Compound & Space group & Method & Result \\
\hline
ordered CsMg0.5Zn1.5F6 & R-3m & DFT-r2SCAN & nearest-neighbour bond length d(Zn–F) 1.91 Å; nearest-neighbour bond length d(Mg–F) 1.98 Å; nearest-neighbour bond length d(Cs–F) 3.13 Å \\
TmNiAl & P-62m & DFT-r2SCAN & nearest-neighbour bond length d(Ni–Al) 2.49 Å; nearest-neighbour bond length d(Tm–Ni) 2.80 Å \\
MgNiCrO(PO4)2 & Pnma & r2SCAN+U & nearest-neighbour bond length d(P–O) 1.51 Å; nearest-neighbour bond length d(Cr–O) 1.72 Å; nearest-neighbour bond length d(Ni–O) 1.98 Å; nearest-neighbour bond length d(Mg–O) 2.08 Å \\
CaReN2 & P4/mmm & DFT-r2SCAN & nearest-neighbour bond length d(Re–N) 1.95 Å; nearest-neighbour bond length d(Ca–N) 2.54 Å \\